PET-OMAD-S (machine-learned potential) predicts that monoclinic In₂HgTe₂ (space group P2₁/m) has a lowest Γ-point phonon frequency excluding acoustic modes (imaginary reported as negative) of 18.70 1/cm. HSE06+D3(BJ) predicts that C4HN5 (space group P21/c) (+1% uniaxial strain along [100]) has a calculated minimum direct energy gap of 5.189 eV. HSEsol gives La2Er2In2O (space group I4/mmm) a calculated bandgap of 0.0 eV. DFT-r2SCAN predicts that rhombohedral Mg₄Au₃Ga (space group R3̄m) has a unit-cell parameter a of 4.633 Å, a lattice parameter c of 22.75 Å, a mass density of 8.931 g/cm3 and a mean nearest-neighbour (NN) spacing of 2.804 Å. DFT-PBEsol predicts that cubic NpAl₃ (space group Pm3̄m) (remark: not the ground state) has a unit-cell parameter a of 4.212 Å, a mass density of 7.065 g/cm3, a mean nearest-neighbour (NN) spacing of 2.979 Å, a shortest bond length from Al to its first coordination sphere of 2.979 Å and a longest Al–neighbour distance in the first coordination sphere of 2.979 Å. In the lab, NpAl3 (Pm-3m) shows a = 4.262 Å and a density of 6.817 g/cm³ (X-ray density). DFT-PBEsol gives hexagonal RbZnP (space group P6̄m2) a mean atomic volume of 25 Å^3/atom. DFT-PBEsol predicts that CoRuSb2 (space group P21/m) has a mean atomic volume of 17 Å^3/atom. DFT-r2SCAN gives trigonal PbZn₅Se₄Te₂ (space group P3m1) a mean atomic volume of 27 Å^3/atom.